Compound	Space group	Case	Theory	Calculated bandgap energy [eV]	measured
Ba₃CdGe₄Si	Cm, No. 8	-	HSE06 hybrid DFT	0.00	-
InGaSSe	R3m	sheet, 4 layers	r2SCAN+rVV10	0.82	-
ordered Hf₀.₇₅Zr₀.₂₅Se₂	C2/m, No. 12	free-standing 2D crystal, 1 layer	PBE+D3(BJ)	0.45	-
ZrW₆	Fmmm, No. 69	-	TPSS	0.00	-
cadmoselite (CdSe)	-	(112̄0) surface, 8.6 Å film	DFT (PBE)	1.60	bulk CdSe (α, P63mc): band gap 1.74 eV (298 K)
HfGeO₄	Cmmm, No. 65	-	GLLB-SC	3.89	-
KNiS₂	C2/c, No. 15	(001) surface, 10.2 Å film	DFT (PBEsol)	0.00	-
ordered Na₀.₅Li₀.₅CoO₂	C2/m, No. 12	-	DFT (PBEsol)	0.68	-
ordered ZrSnS₂.₅Se₁.₅	-	free-standing 2D crystal	HSE06 hybrid DFT	0.45	-
monoclinic InSe	C2/m, No. 12	-	PBE+D3	0.55	InSe (ε and β): band gap 1.25 eV (298 K, direct, approximate)
ordered K₀.₄Na₀.₆Cl	I4/mmm, No. 139	(100) surface, 6.3 Å film	r2SCAN0+D4	6.48	-
MgZnO2	R-3m	(10-10) surface, 3.5 Å film	PBE0@PBE	3.85	Mg0.5Zn0.5O (alloy): band gap 4.5 eV (film, metastable solid solution)